Computed values

According to HSEsol, Ni3Cr [Pm-3m, No. 221] (lattice fixed to that of CrIr3) (remark: doubtful: the cells may be in different spin or electronic states, so their differences needn't come from the stated change) has a net spin moment of 1.64 μ_B/atom.
At the mBEEF level, Ni5Co [P4/mmm, No. 123] (uniaxial [110] strain of +0.8%) shows a net spin moment of 0.93 μ_B/atom.
At the r2SCAN level, MnYF6 [Fm-3m, No. 225] shows a net spin moment of 0.50 μ_B/atom.
According to mTASK, rhombohedral gadolinium oxide fluoride has a net spin moment of 2.33 μ_B/atom.
At the rev-vdW-DF2+SOC level, RuScBa2O6 [R-3m, No. 166] (lattice fixed to that of Ba2LaRuO6) shows a net spin moment of 0.29 μ_B/atom.
According to r2SCAN, VCdI4 [C2/m] has a net spin moment of 0.50 μ_B/atom.
At the BEEF-vdW level, Ti3Ta2CN4 [P-6m2, No. 187] shows a net spin moment of 0.00 μ_B/atom.
At the PBEsol+SOC level, NiLi [R-3m, No. 166] (lattice fixed to that of MgNi) shows a net spin moment of 0.06 μ_B/atom.
At the LDA level, CrVZr2 [R-3m, No. 166] shows a net spin moment of 0.33 μ_B/atom.
According to r2SCAN, InCo2Y2 [Immm, No. 71] has a net spin moment of 0.39 μ_B/atom.
According to WC, NiSiO3 (nickel metasilicate) [R-3, No. 148] (uniaxial [0001] strain of -0.75%) has a net spin moment of 0.40 μ_B/atom.
At the PBEsol+SOC level, NiAlF6 [R-3, No. 148] shows a net spin moment of 0.13 μ_B/atom.